Within PBEsol ΔSCF on r2SCAN+rVV10 geometries, a Si atom (bonded to 3 C and N) of intact adsorbed SiMe3(NMe2) on dehydrated amorphous SiO2 surface exposing strained silicon atoms and bearing 1.4 free OH groups per square nanometer (θ = 0.69 nm⁻²) (remark: not checked against measurements; one small patch, and a learned potential made the glass; the surface is metastable, as it has a lower form) is found to have a core-level Si 2p3/2 binding-energy shift (relative to Si bonded to N and 3 C in gaseous SiMe3(NMe2)) of 1.17 eV.